Calculated properties

PbCdPd3S2 in R-3m, no. 166
functional: DFT (r2SCAN)
mass per unit volume: 8.41 g/cm³
cohesive energy per atom: 3.63 eV per atom
electronic density of states at the Fermi level N(EF): 0.242 per eV per atom

K2SnAs2S6 in P-3
functional: DFT (r2SCAN)
mass per unit volume: 3.15 g/cm³
energy relative to competing phases: -25 meV per atom
cohesive energy per atom: 3.31 eV per atom
measured: K2SnAs2S6 (phase not stated): density 3.18 g/cm³ (calculated from X-ray cell)

spinel ZnFe2O4 in Fd-3m
functional: r2SCAN+U
mass per unit volume: 5.31 g/cm³
energy relative to competing phases: 0 meV per atom
measured: density 5.34 g/cm³

sulphuryl chloride in Fdd2, no. 43
functional: rev-vdW-DF2
mass per unit volume: 2.08 g/cm³
energy relative to competing phases: -53 meV per atom